Computed values

crystal & space group & system & functional & remark & result \\
\hline
glassy Ga2O3 & - & O atom (neighbours Ga at 1.85 Å (which has 4 O), Ga at 1.86 Å (4 O), Ga at 1.92 Å (5 O)), defect-free, quenched sample 5, 1 eV broadening, energy scale calibrated to ZnO's measured peak & r2SCAN with half a core hole & not checked against measurements; a learned potential made the glass & O K-edge absorption cross section at the 1st of 2 peaks 1.12 Mb; σ_abs at O K-edge peak 2 of 2 1.23 Mb \\
clean Cu(111) surface & - & As atom (bonded to 3 C, and to Cu of the surface) of intact adsorbed AsMe3, coverage 1.14 per nm² & r2SCAN ΔSCF on r2SCAN+rVV10 geometries & its lab check passed, but had no case like this; its calibration, in a metal, may not carry over & binding energy of the As 3d5/2 photoemission line (zero at the Fermi level, calibrated using one measured line) 42.49 eV \\
(111)-oriented bixbyite In2O3 with a bare surface & - & surface In atom (bonded to 5 O, and to F of the adsorbate; 0.8 Å below the adsorbate-free surface's top heavy atom; one of 2 alike) beside reacted XeF2 (split into FXe (on O) and F (on In)), coverage 0.56 per nm² & HSE06 ΔSCF on r2SCAN+rVV10 geometries & its lab check passed, but had no case like this; its calibration, in a metal, may not carry over; other products may be lower & In 3d5/2 core ionization energy (relative to the vacuum level of the surface with no adsorbate, calibrated using one experimental peak) 449.55 eV \\
β-phase Si3N4(0001), clean and reconstructed & - & one impact of a neutral 25 eV N atom, incident along the normal, aimed at a point 0.1 Å from the highest Si atom, on a line that passes 0.10 Å from Si 0.6 Å below the top and 1.66 Å from N at the top, slab at 0 K, depths below the host's highest atom, negative above it & r2SCAN molecular dynamics & one trajectory, not a mean & E_kin,slab(t = 0.5 fs) 0.00 eV; E_kin,slab(t = 3.9 fs) 0.00 eV; E_kin,slab(t = 7.3 fs) 0.00 eV; E_kin,slab(t = 10.7 fs) 0.04 eV; E_kin,slab(t = 14.2 fs) 3.84 eV; E_kin,slab(t = 17.6 fs) 17.09 eV \\
amorphous In-Ga-Zn oxide (In:Ga:Zn = 2:1:1) & - & O atom (neighbours Ga at 1.85 Å (which has 4 O), Zn at 1.99 Å (4 O), In at 2.07 Å (4 O); 2.1 Å from the defect) at an O vacancy (charge +2; the missing O was bonded to 2 In and 1 Zn; nearest metals In at 2.5 Å, In at 2.5 Å, Zn at 2.6 Å, Ga at 2.7 Å and Ga at 3.4 Å), 1 eV broadening, energy scale calibrated to ZnO's measured peak & LAK with a full core hole on r2SCAN geometries & such values missed their lab check; a learned potential made the glass & rising-edge energy at 0.25 Mb in the O K-edge absorption spectrum 531.81 eV; O K-edge XAS centroid (528–548 eV) 538.63 eV; O K-edge XAS peak position (1st of 3 peaks) 533.4 eV; O K-edge XAS peak position (peak 2 of 3) 542.6 eV; hν at O K-edge XAS peak 3 of 3 545.8 eV \\
HfO2 with an interfacial layer of SiO2 on Si0.75Ge0.25(001) strained to match silicon & - & Si atom (bonded to 1 S at 2.11 Å, 2 Ge at 2.34 Å and 1 Si at 2.42 Å; bonded to the added S; 0.9 Å into the Si0.75Ge0.25 from the Si0.75Ge0.25/SiO2 interface at the channel's lower face) at a Si dangling bond (backed by two Ge and one Si) with added S (charge -1; 0.2 Å into the Si0.75Ge0.25 from the Si0.75Ge0.25/SiO2 interface at the channel's lower face) in a stack & HSE06 ΔSCF & atoms' shifts narrowly missed their lab check; one small model of the interface; the alloy is an ordered stand-in; the frozen core made Si's shifts 12% too large in test molecules & XPS binding-energy shift of Si 2p from the same atom's defect-free value 0.32 eV \\
dissociation of adsorbed RhH(PF3)4 into adsorbed Rh(PF3)4 and H on NH-precovered Rh(111) (5.7 NH per nm²) & - & 1.57 nm² cell & optB88-vdW//rev-vdW-DF2 & the same calculation in rev-vdW-DF2 missed its lab check on clean surfaces' barriers; an adsorbed state may be short-lived & forward activation barrier from the adsorbed reactant 0.10 eV \\
bare Cu2O(111) surface & - & Si atom (in H8NSi3; bonded to 3 H and N, and to Cu of the surface) of reacted trisilylamine (split into H8NSi3 (on Cu and O) and H (on Cu)), coverage 0.81 per nm² & r2SCAN on r2SCAN+rVV10 geometries & another termination may be more stable; the surface is metastable, as it has a lower form; other products may be lower & atoms-in-molecules (AIM) charge on Si in the ground state 2.72 e; Q_Bader of Si (final state, incl. core-hole charge) 1.93 e; adsorbate's uptake of Bader electrons in response to core ionisation (overstates the charge transfer) 0.35 \\
SiO2 on Si(001) under 1.5% biaxial compression & - & Si atom (bonded to 3 Si at 2.36 to 2.38 Å; 0.0 Å from the defect's centre; 0.5 Å into the Si from the interface) at a Si dangling bond (backed by three Si) (charge -1; 0.5 Å into the Si from the interface) in a stack & PBEsol ΔSCF on HSE06 geometries & atoms' shifts narrowly missed their lab check; one small model of the interface; the frozen core made Si's shifts 12% too large in test molecules & silicon 2p core-electron binding energy relative to its average inside the Si with the defect absent -1.18 eV; Si 2p core-level shift in the initial-state approximation, relative to the average for atoms inside the silicon in the absence of the defect -1.10 eV; contribution of final-state effects to ΔE_B(Si 2p), measured from the mean E_B inside the Si without the defect -0.08 eV \\
Ru(0001), with a quarter layer of O in hcp hollows (2×2) & - & C atom (in C8H20N2Si; bonded to 3 H and C; one of 4 alike) of reacted SiH2(NEt2)2 (split into C8H20N2Si (on O and Ru) and 2 × H (on Ru)), coverage 0.57 per nm² & RPBE ΔSCF on r2SCAN+rVV10 geometries & its lab check passed, but had no case like this; other products may be lower & binding energy of the C 1s photoemission line (zero at the Fermi level, calibrated using one measured line) 284.87 eV \\
solid Pt(C10H5F7NO)2 (C10H5F7NO has SMILES [O-]C(=Cc1ccccn1)C(F)(F)C(F)(F)C(F)(F)F) & - & molecular crystal, space group P21/c, 2 formula units per primitive cell, hypothetical packing copied from the Pd analogue & PBE0-D4//rev-vdW-DF2 & the same calculation in rev-vdW-DF2 missed its lab check on differences between like compounds; melting and decomposition are ignored; this method overstates metal-organics' vapor pressures, on average over tenfold; a very soft mode may overstate the entropy and pressure & log10(p_vap/Pa) at 25 °C -7.4; log10(p_vap/Pa) at 175 °C 1.2; log10(p_vap/Pa) at 225 °C 2.9; log10(p_vap/Pa) at 275 °C 4.3; subl. temp. (VP = 1 mmHg) 473 K \\
(1-102) face of alpha-phase Al2O3, hydroxylated to 4.1 terminally bound and 4.1 bridge-bonded OH per nm² & - & C atom (bonded to 3 H and C) of intact adsorbed acetic acid, coverage 0.82 per nm² & HSE06 ΔSCF on r2SCAN+rVV10 geometries & not checked against measurements; a bond of the surface opens & C 1s core-electron binding energy shift (ΔCEBE) relative to C bound to 3 H and C in an isolated AcOH molecule -1.54 eV \\
NH3 adsorbed on Al-terminated Ni2Al3(10-11) & - & - & detailed balance with unit sticking on optB88-vdW//rev-vdW-DF2 & the same calculation in rev-vdW-DF2 missed its lab check on binding energies & log10(k_des/s⁻¹) at 200 °C 4.3; log10(k_des/s⁻¹) at 300 °C 6.1; log10(k_des/s⁻¹) at 400 °C 7.4 \\
amorphous In-Ga-Zn oxide (In:Ga:Zn = 1:4:1) & - & O atom (neighbours Ga at 1.83 Å (which has 4 O), Ga at 1.87 Å (5 O), Ga at 1.97 Å (6 O)), defect-free, quenched sample 2, 1 eV broadening, energy scale calibrated to ZnO's measured peak & r2SCAN with a full core hole & not checked against measurements; a learned potential made the glass & O K-edge absorption cross section at the 1st of 4 peaks 1.26 Mb; σ_abs at O K-edge peak 2 of 4 0.71 Mb; photoabsorption cross-section σ at the 3rd of 4 O K-edge peaks 0.82 Mb; O K-edge XAS intensity at the top of peak 4 of 4 (as a cross section) 0.40 Mb \\
clean Si(100)-p(2×2) buckled-dimer surface after addition of 3.4 HCl per nm² & - & recoil ejection of H from the surface, kick along the outward normal to the H atom, which has 1 H-Si bond to the surface and lies 0.52 Å below the highest atom, 1.18 nm² cell at 0 K & r2SCAN & this method missed its lab check on differences between elements' cohesive energies & single-point removal energy of neutral H with no geometry optimization 3.52 eV \\
bare AlN(10-10) & - & surface Al atom (bonded to 3 N, and to N of the adsorbate; level with the adsorbate-free surface's top heavy atom) beside intact adsorbed Hf(NEtMe)4, coverage 0.59 per nm² & r2SCAN on r2SCAN+rVV10 geometries & partly dissociated, with a bond stretched by over 18%; at best metastable, as a reacted form is lower & atoms-in-molecules (AIM) charge on Al in the ground state 2.40 e; Q_Bader of Al (final state, incl. core-hole charge) 2.66 e \\
hydroxylated (001) face of anatase-phase TiO2 bearing 4.7 terminal OH groups per square nanometer & - & Br atom (no bond to the surface; accepting 2 H bonds from O) of reacted HBr (split into Br (with no bond to the surface) and H (on O)), coverage 0.78 per nm² & r2SCAN ΔSCF on r2SCAN+rVV10 geometries & not checked against measurements; the real surface's full reconstruction is left out; other products may be lower & Br 3d5/2 binding energy shift relative to Br bonded to H in gas-phase HBr -4.53 eV; Br 3d5/2 BE shift, initial-state part (reference: Br bonded to H in gas-phase HBr) -2.30 eV; screening contribution to the Br 3d5/2 binding energy shift with respect to Br bound to H in gaseous HBr -2.23 eV \\
the aqueous cleavage of the Si-O bond of Si(OSiH3)(OH)F-OSiH3 (a cluster model of SiO2) by F⁻ with NH4⁺ & - & 3 further explicit waters, etchant at 1 mol/L, its parts already together, associative path & ωB97M-V/SMD//B3LYP-D4 & this method missed its lab check; in ωB97M-V/SMD it lies below a neighboring minimum, so is no barrier from that side & Gibbs free energy of the first transition state (Si-F bond formation) relative to the separated reactants at 25 °C 13.5 kJ/mol; ΔG(separated reactants → TS2) at 25 °C with 2 H transfers in TS2 57.1 kJ/mol \\
TiAlN2 & I41/amd & C migration by the interstitial mechanism, at rest C takes a site of N and pushes that atom out & r2SCAN & not checked against measurements & classical energy barrier to three-dimensional migration (no ZPE) 2.53 eV; migration energy for three-dimensional diffusion including zero-point energy 2.48 eV \\
amorphous gallium-zinc oxide (2:1 Ga:Zn) & - & O atom (bonded to 1 Ga and 2 Zn; 2.72 Å from the defect) at an O vacancy holding one H (charge +1; as H on metal; the missing O was bonded to 2 Ga and 1 Zn; nearest metals Ga at 1.8 Å, Zn at 2.1 Å, Ga at 2.7 Å, Ga at 3.6 Å and Ga at 3.6 Å) & HSE06 on r2SCAN geometries & such values missed their lab check; a learned potential made the glass & C_Q (e²qQ/h) of ¹⁷O 5.57 MHz \\
tungsten & Pm-3n, #223 & A15 structure, in tension along [100], other stresses relaxed & r2SCAN & - & minimum eigenvalue of the acoustic tensor at 10% tensile strain 33.5 GPa; minimum eigenvalue of the acoustic tensor at 12.5% tensile strain 24.1 GPa \\
reaction Ir(EtCp)(CO)2* → Ir(EtCp)(CO)* + CO* on Ir(111) precovered with 5.6 NH per nm² & - & 1.61 nm² cell & harmonic transition-state theory on r2SCAN+rVV10//rev-vdW-DF2 & the same calculation in rev-vdW-DF2 missed its lab check on clean surfaces' barriers; the layer rearranges into a higher form than its reference, and a lower one may exist; an adsorbate's ring lies on the surface, and has nearly left its metal; the layer has a lower arrangement that the search missed; the barrier may be too high, as the path starts above the reactants' lowest state; the search may have missed a lower arrangement of the layer; may be too fast, as any rise to the separated fragments isn't counted & log10 of the forward rate coefficient in s⁻¹ at 200 °C 0.7; log10 of the forward rate coefficient in s⁻¹ at 300 °C 3.0; log10 of the forward rate coefficient in s⁻¹ at 400 °C 4.5 \\
C dangling bond on a C adatom above a second-layer C, back-bonded to three Si, near the interface of nitrided SiO2 with the polar (0001) and (000-1) faces of 4H-SiC & - & 0.5 Å into the amorphous SiO2 from interface 1, the Si face, (0001), of 4H-SiC against nitrided SiO2, total charge +1, reaction: C-H → bare C + H in a nearby bond & r2SCAN & one path at one site in one model; a route with other bond changes is lower; the bonds that change differ from those named; an end point may not be fully relaxed; more than one step, with one saddle converged; the same calculation in HSE06 missed its lab check & energy of the transition state relative to the neutral passivated site alone and a hole at the valence edge of 4H-SiC 2.99 eV \\
V_O near the a-HfO2/a-SiO2 interface, model 2 & - & 1.8 Å into the amorphous HfO2 from interface 1, total charge 0, reaction: among the atoms of the O vacancy + H2, a step that breaks Hf-O, Hf-O, Hf-H, Hf-H, Hf-O and Hf-O and forms Hf-H, Hf-H, Hf-O and Hf-H & HSE06 & one path at one site in one model; a more direct path may be much lower; not checked against measurements & barrier for the forward reaction 0.52 eV; E_a,rev 1.31 eV \\